| compound | symmetry | system | method | remark | formation energy [eV] |
|---|---|---|---|---|---|
| Cr$_2$Mo$_3$N$_5$ | P$\bar{6}$m2, #187 | neutral point defect $\mathrm{C_{i}}$, 40-atom simulation cell, with respect to the elemental phases | r²SCAN+rVV10 | - | 4.01 |
| In2GaBSb4 | Pmm2 | neutral Ga-on-In antisite, 32-atom cell, from the pure elements | PET-OMat-S (machine-learned potential) | - | -0.18 |
| Sn4Si3Ge5 | P3m1 | neutral Si-on-Sn antisite (site 4 of 4), 36-atom cell, from the pure elements | r²SCAN+D3(BJ) | doubtful: it includes the strain energy of another functional's geometry | 0.04 |
| PtMg$_2$SrGe | I4mm, #107 | neutral point defect $\mathrm{Pt_{i}}$, 25-atom simulation cell, with respect to the elemental phases | optB86b-vdW | doubtful: it includes the strain energy of another functional's geometry | 0.15 |
| Bi$_2$VZr$_3$Hf$_3$ | P31m, #157 | neutral vanadium self-interstitial, 27-atom simulation cell, with respect to the elemental phases | SevenNet-l3i5 (machine-learned potential) | - | 2.35 |
| Y2Ir3Zn | R-3m | neutral Ir-on-Y antisite, 24-atom cell, from the pure elements | MACE-MPA-0 (machine-learned potential) | - | 2.48 |
| HfNb2VN4 | P3m1 | neutral N vacancy (next to 3 Hf, 1 N and 3 V), 32-atom cell, from the pure elements | WC | doubtful: it includes the strain energy of another functional's geometry | 3.33 |
| La8AsP3Te4 | R-3m | neutral As-on-Te antisite (site 2 of 2), 32-atom cell, from the pure elements | optPBE-vdW | doubtful: it includes the strain energy of another functional's geometry | 0.37 |
| In$_8$Ag$_4$Sr | C2/m, #12 | neutral point defect $\mathrm{H_{i}}$, 26-atom simulation cell, with respect to the elemental phases | r2SCAN | - | 0.75 |
| Ga$_2$ZnCuRh$_4$ | P4/mmm, #123 | neutral point defect $\mathrm{Zn_{Rh}}$, 32-atom simulation cell, with respect to the elemental phases | PET-OMat-S (machine-learned potential) | - | 0.46 |
| Bi$_2$Mg$_6$N | Fm$\bar{3}$m, #225 | neutral point defect $\mathrm{Mg_{Bi}}$, 36-atom simulation cell, with respect to the elemental phases | HSE06 | doubtful: it includes the strain energy of another functional's geometry | 0.78 |
| Al$_3$PAsSb | C222$_1$, #20 | neutral point defect $\mathrm{v_{Sb}}$, 24-atom simulation cell, with respect to the elemental phases | r2SCAN | - | 3.69 |
| Zn$_2$Sr$_3$Ba | C2/m, #12 | neutral point defect $\mathrm{v_{Zn}}$ (site 1 of 2), 36-atom simulation cell, with respect to the elemental phases | PBEsol | - | 0.61 |
| GaAu$_2$Ba$_5$ | I4/mcm, #140 | neutral point defect $\mathrm{v_{Ba}}$ (8-fold site), 32-atom simulation cell, with respect to the elemental phases | PBEsol | - | 1.14 |
| VTi$_3$C$_3$ | Cmcm, #63 | neutral point defect $\mathrm{Va_{C}}$ (site 1 of 2), 28-atom simulation cell, with respect to the elemental phases | r2SCAN | - | 2.50 |
| In6P2AsSb3 | Pmm2 | neutral P vacancy (site 1 of 2), 24-atom cell, from the pure elements | MACE-MPA-0+D3(BJ) (machine-learned potential) | - | 1.58 |
| InTi$_3$ | Pm$\bar{3}$n, #223 | neutral point defect $\mathrm{v_{In}}$, Ti-rich limit, 32-atom supercell | rev-vdW-DF2 | doubtful: it includes the strain energy of another functional's geometry | 2.85 |
| InSc$_2$N$_3$ | C2/c, #15 | neutral point defect $\mathrm{In_{Sc}}$ (site 2 of 2), 36-atom simulation cell, with respect to the elemental phases | LDA | doubtful: it includes the strain energy of another functional's geometry | 4.78 |
| Al$_2$CuAg$_2$ | Imm2, #44 | neutral point defect $\mathrm{Cu_{Ag}}$ (next to 6 Ag, 2 Al and 4 Cu), 35-atom simulation cell, with respect to the elemental phases | PET-OMAD-S (machine-learned potential) | - | 0.16 |
| V2Fe3Pt3 | Pmmm | neutral Fe vacancy (site 3 of 3), 32-atom cell, from the pure elements | r2SCAN | doubtful | 1.70 |
| InAuBa$_2$O$_4$ | P4/mmm, #123 | neutral point defect $\mathrm{In_{Au}}$, 32-atom simulation cell, with respect to the elemental phases | r²SCAN+rVV10 | - | 0.86 |
| Ta2WMoN4 | P3m1 | neutral Ta-on-Mo antisite, 32-atom cell, from the pure elements | LDA | doubtful: it includes the strain energy of another functional's geometry | -1.42 |
| Ta$_3$Hf$_2$Si$_4$ | P2$_1$/c, #14 | neutral point defect $\mathrm{v_{Si}}$ (next to 4 Hf, 1 Si and 4 Ta), 36-atom simulation cell, with respect to the elemental phases | PET-MAD-S 1.6 (machine-learned potential) | - | 2.68 |
| Zn$_4$Hg$_3$S$_7$ | I$\bar{4}$m2, #119 | neutral point defect $\mathrm{v_{S}}$ (site 3 of 4), 28-atom simulation cell, with respect to the elemental phases | LDA | doubtful: it includes the strain energy of another functional's geometry | 3.00 |
| Zr2MoSi2 | P4/mbm | neutral Zr vacancy, 30-atom cell, from the pure elements | PBEsol | - | 4.63 |
| InGa6AlSb8 | P1 | neutral In-on-Sb antisite (site 5 of 8), 32-atom cell, from the pure elements | HSE06 | doubtful: it includes the strain energy of another functional's geometry | 1.81 |
| TiNb$_2$SiC$_4$ | P3m1, #156 | neutral point defect $\mathrm{v_{C}}$ (next to 4 Nb), 32-atom simulation cell, with respect to the elemental phases | MACE-MPA-0 (machine-learned potential) | - | 0.81 |
| MoO$_3$ | P1, #1 | neutral point defect $\mathrm{v_{O}}$ (site 12 of 12), Mo-rich limit, 32-atom supercell | r2SCAN | doubtful: it includes the strain energy of another functional's geometry | 0.08 |
| Pd$_3$PtCa$_2$Si$_4$ | P$\bar{4}$m2, #115 | neutral point defect $\mathrm{Pt_{Si}}$ (site 1 of 3), 40-atom simulation cell, with respect to the elemental phases | r2SCAN | - | 0.09 |
| Mo2Ir5Pt | Amm2 | neutral Mo vacancy (site 1 of 2), 32-atom cell, from the pure elements | r2SCAN | - | 1.88 |
| BiLi$_2$NaBr$_6$ | R3, #146 | neutral point defect $\mathrm{Bi_{i}}$, 40-atom simulation cell, with respect to the elemental phases | WC | doubtful: it includes the strain energy of another functional's geometry | 2.21 |
| MnRuNiAl | F-43m | neutral Ni vacancy, 32-atom cell, from the pure elements | r²SCAN+rVV10 | - | 2.48 |